Simulation summary

film of P6$_3$/mmc Hf$_3$Al$_3$C$_5$(0001) on R-3c AlF$_3$(10-11); r2SCAN+rVV10 (remark: this method failed a lab check: work of separation); W$_{sep}$: 1.90 J/m2
film of I4/mcm AgAuF$_4$(100) on I4$_1$/amd TiO$_2$(112); r2SCAN+rVV10; W$_{sep}$: 0.614 J/m2; shortest film–substrate distance: 2.09 Å; interface dipole Δ: -0.817 eV
Cr(110) deposited on Nb$_2$O$_5$(111); r2SCAN+rVV10 (remark: this method failed a lab check: a work of adhesion's change between two substrates); W$_{sep}$: 2.05 J/m2; work of adhesion (lesser of the work of separation and twice the metal surface energy): 2.05 J/m2; Young–Dupré contact angle: 110 degrees
Cd4TeS3 (space group I-42m); DFT (r2SCAN); G: 16 GPa; Young's modulus: 44 GPa